Simulation summary

At the r2SCAN+rVV10 level, a surface Ti atom (bonded to 8 Si, and to C and Co of the adsorbate; level with the adsorbate-free surface's top heavy atom) beside reacted CoCp(CO)2 (split into C5H5Co (on Si and Ti), CO (on Ti) and CO (on Si and Ti)) on bare C54-TiSi2(001) (coverage 0.64 per nm²) (remark: the thin slab distorts; the surface is metastable, as it has a lower form; other products may be lower) shows a shortest Ti–Si bond length of 2.56 Å, a largest bond length d(Ti–Si) of 2.83 Å, a r(Ti_surf–C_ads) of 2.09 Å and a r(Ti_surf–Co_ads) of 3.11 Å.